AlZnZr<sub>6</sub> (space group #123) / DFT-r2SCAN / Zr 4d orbital occupancy per atom: 3.2 / mean energy of the filled zirconium 4d states measured from the Fermi level: -1.42 eV / Zn 3d orbital occupancy per atom: 9.9 / mean energy of the filled zinc 3d states measured from the Fermi level: -6.79 eV / Al 3p orbital occupancy per atom: 2.5 / mean energy of the filled aluminum 3p states measured from the Fermi level: -2.15 eV
C<sub>2</sub>H<sub>10</sub>MoN<sub>2</sub>O<sub>10</sub>S<sub>2</sub> (space group #15) / r2SCAN+U+rVV10 shifted to the HSE06 gap / refractive index in the long-wavelength limit: 1.75 / high-frequency dielectric constant: 3.06 / optical constant n at 589 nm: 1.78 / long-wavelength birefringence: 0.094 / birefringence (λ = 589 nm): 0.104 / Abbe number: 36
V10Ga6N (space group P-31m) / DFT-r2SCAN / Fermi-level DOS projected onto V 3d orbitals (per eV per V atom): 0.66 / Fermi-level DOS projected onto Ga 4s orbitals (per eV per Ga atom): 0.006 / Fermi-level DOS projected onto Ga 4p orbitals (per eV per Ga atom): 0.070 / Fermi-level DOS projected onto N 2p orbitals (per eV per N atom): 0.018
V<sub>4</sub>MnO<sub>12</sub> (space group #5) / r2SCAN+U / antiferromagnetic-to-paramagnetic transition temperature: 3.3 K / T<sub>MFA</sub>: 4.6 K / Θ<sub>CW</sub>: -3.0 K / total magnon bandwidth W<sub>mag</sub>: 0.93 meV / max. magnon speed: 0.49 km/s / lowest magnon velocity: 0.29 km/s
Fe<sub>3</sub>LaSr<sub>2</sub>O<sub>9</sub> (space group #164) / r2SCAN+U / electron effective mass m<sub>n</sub>* (density of states): 0.97 mₑ / effective density of states in the conduction band at 300 K: 2.4e+19 cm⁻³ / energy separation to the next conduction band of the same spin: 1.18 eV / effective mass of holes: 2.7 mₑ / hole DOS mass m<sub>dh</sub>: 8.3 mₑ / VB effective density of states at 300 K: 6e+20 cm⁻³
Ga<sub>2</sub>PtSr (space group #63) / DFT-r2SCAN / calculated fundamental gap including spin–orbit effects: 0.00 eV
Ce2CoIn8 (space group P4/mmm) / DFT-r2SCAN / 400–700 nm absorption cross section per volume of a sphere in water in the small-particle limit: 15 μm²/μm³ / 700–1350 nm absorption cross section per volume of a sphere in water in the small-particle limit: 4.0 μm²/μm³
Ta<sub>4</sub>SrO<sub>11</sub> (space group #182) / DFT-r2SCAN / average volume of strontium atoms by Bader partitioning: 16.5 Å³ / average volume of tantalum atoms by Bader partitioning: 9.0 Å³ / average volume of oxygen atoms by Bader partitioning: 13.7 Å³
Ba2Pd4SnSb3 (space group P-4m2) / DFT-r2SCAN / ⟨q<sub>Bader</sub>⟩(Ba): 1.29 e / ⟨q<sub>Bader</sub>⟩(Pd): -0.63 e / ⟨q<sub>Bader</sub>⟩(Sn): 0.25 e / ⟨q<sub>Bader</sub>⟩(Sb): -0.10 e
ZnZrNb2O8 (space group P2) / DFT-r2SCAN / electron effective mass: 2.70 mₑ
FeVP (space group #11) / DFT-r2SCAN / average volume of vanadium atoms by Bader partitioning: 9.4 Å³ / average volume of iron atoms by Bader partitioning: 10.3 Å³ / average volume of phosphorus atoms by Bader partitioning: 14.7 Å³
NaPbVF6 (space group P-31c) / r2SCAN+U / E<sub>hull</sub>: 14 meV atom⁻¹ / density: 4.81 g/cm^3 / spin-orbit-corrected formation energy per atom: -2.918 eV atom⁻¹